Calculated properties

crystal, case, method, remark, result
dissociation of adsorbed NH₃ into NH₂* and H* on Ru(101̄5) carrying 0.6 p-cymene per nm², "1.69 nm² cell, cymene: p-cymene", r2SCAN+rVV10//rev-vdW-DF2, "the same calculation in rev-vdW-DF2 missed its lab check on clean surfaces' barriers; the barrier may be too high, as the path starts above the reactants' lowest state; the search may have missed a lower arrangement of the layer", reaction barrier measured from the adsorbed reactant 0.91 eV; reverse activation barrier from the separately adsorbed products 1.75 eV
Al(C₂H₅)Cl_ads → Al(C₂H₅)_ads + Cl_ads on aluminum-terminated NiAl(100), -, optB88-vdW//rev-vdW-DF2, the same calculation in rev-vdW-DF2 missed its lab check, reaction barrier measured from the adsorbed reactant 0.09 eV
the reaction Hf(N(CH3)2)(Cp)* → Hf(N(CH3)2)* + (Cp)* on Si-terminated HfSi(210) (axes b < c < a), -, rev-vdW-DF2, this method missed its lab check; the saddle has no imaginary mode on a rigid slab; a much lower path may exist, reaction barrier measured from the adsorbed reactant 2.10 eV
reaction Al(CH3)3* → Al(CH3)2* + CH3* on Al/Sc-terminated Al3Sc(111) precovered with 2.5 Me-amd per nm², "2.03 nm² cell, Me-amd: N,N'-dimethylacetamidinate", rev-vdW-DF2, "this method missed its lab check on clean surfaces' barriers; the layer rearranges into a higher form than its reference, and a lower one may exist; the barrier may be too high, as the path starts above the reactants' lowest state; the surface itself rearranges", reaction barrier measured from the adsorbed reactant 0.70 eV
"Mo(acac)3* -> Mo(CH₃C(O)CC(CH₃)O)(acac)2* + H* on Mo(110), Zn precoverage 14.3 per nm²", "1.75 nm² cell, acac: acetylacetonate", optB88-vdW//rev-vdW-DF2, the same calculation in rev-vdW-DF2 missed its lab check on clean surfaces' barriers, reaction barrier measured from the adsorbed reactant 1.74 eV; E_TS − E(gas-phase reactant) 0.85 eV
reaction Ru(EtCp)2* → Ru(EtCp)* + (EtCp)* on Al-terminated RuAl(100) precovered with 4.3 C2H5 per nm², 1.61 nm² surface supercell, rev-vdW-DF2, this method missed its lab check on clean surfaces' barriers; the saddle has no imaginary mode on a rigid slab; DFT didn't follow the whole path, reaction barrier measured from the adsorbed reactant 2.66 eV; E_TS − E(gas-phase reactant) 2.06 eV
Cl loss from SiCl₄* to give SiCl₃* and Cl* on the Si-terminated (112) facet of tetragonal-phase WSi₂ already carrying 7.2 N adatoms per nm², 1.24 nm² surface supercell, RPBE//rev-vdW-DF2, "the surface itself rearranges; the barrier may be too high, as the path starts above the reactants' lowest state; the saddle has no imaginary mode on a rigid slab; the layer rearranges into a higher form than its reference, and a lower one may exist; the reactant is unbound in this method, so this means little", reaction barrier measured from the adsorbed reactant 1.68 eV
elementary step Al(C₂H₅)₃* ⟶ Al(C₂H₅)₂* + C₂H₅* on Al₃Ti(110) (Al termination) precovered with 2.9 N(CH₃)₂/nm², 1.4 nm² surface supercell, r2SCAN+rVV10//rev-vdW-DF2, the same calculation in rev-vdW-DF2 missed its lab check on clean surfaces' barriers; it may split as it lands, reaction barrier measured from the adsorbed reactant 0.28 eV
"dissociation of adsorbed MoF₅ into adsorbed MoF₄ and F on the I-covered, Si-terminated Mo₃Si(110) surface (5.2 I nm⁻²)", 1.35 nm² surface supercell, rev-vdW-DF2, this method missed its lab check on clean surfaces' barriers, "reaction barrier measured from the adsorbed reactant 0.54 eV; E_TS − E(gas-phase reactant) -1.64 eV; transition-state energy relative to that on the clean surface, both referenced to the gas phase 1.04 eV"
*Hf(NH₂)Br₄ → *Hf(NH₂)Br₃ + *Br on the Hf/N-terminated HfN(100) facet, -, RPBE//rev-vdW-DF2, -, reaction barrier measured from the adsorbed reactant 0.50 eV
reaction Ir(hfac)(CO)2* → Ir(CF3C(O)CC(CF3)O)(CO)2* + H* on Ir(111) precovered with 1.2 hfac per nm², "1.61 nm² cell, hfac: hexafluoroacetylacetonate", rev-vdW-DF2, this method missed its lab check on clean surfaces' barriers, "reaction barrier measured from the adsorbed reactant 0.84 eV; E_TS − E(gas-phase reactant) -2.01 eV; transition-state energy relative to that on the clean surface, both referenced to the gas phase -0.22 eV"
the reaction CH3C(C)CH2* → CH2C(C)CH2* + H* on Al-terminated D023-ZrAl3(110), -, optB88-vdW//rev-vdW-DF2, the same calculation in rev-vdW-DF2 missed its lab check, reaction barrier measured from the adsorbed reactant 1.16 eV
reaction SiH3CH3* → SiH2CH3* + H* on Si-terminated MnP-type RhSi(011) (axes b < a < c) precovered with 4.4 PF3 per nm², 1.58 nm² surface supercell, r2SCAN+rVV10//rev-vdW-DF2, the same calculation in rev-vdW-DF2 missed its lab check on clean surfaces' barriers; the top lies below the separated reactants or products, reaction barrier measured from the adsorbed reactant -0.05 eV; reverse activation barrier from the separately adsorbed products 0.75 eV
reaction cyclo[CH2CH2CHCHCH]* → CpH* + H* on Mo/Si-terminated tetragonal MoSi2(110), -, rev-vdW-DF2, this method missed its lab check, reaction barrier measured from the adsorbed reactant 0.44 eV
the reaction Cu(hfac)(cod)* → Cu(cyclo[CCH2CH2CHCHCH2CH2CH])(hfac)* + H* on Al/Cu-terminated θ-CuAl2(101), "cod: 1,5-cyclooctadiene, hfac: hexafluoroacetylacetonate", rev-vdW-DF2, this method missed its lab check; the surface itself rearranges; it probably has a faster way to split, reaction barrier measured from the adsorbed reactant 1.53 eV; E_TS − E(gas-phase reactant) -0.90 eV
the reaction Al(CH3)F2* → AlF2* + CH3* on Al-terminated Ni2Al3(10-11), -, rev-vdW-DF2, this method missed its lab check, reaction barrier measured from the adsorbed reactant 0.87 eV; E_TS − E(gas-phase reactant) -1.46 eV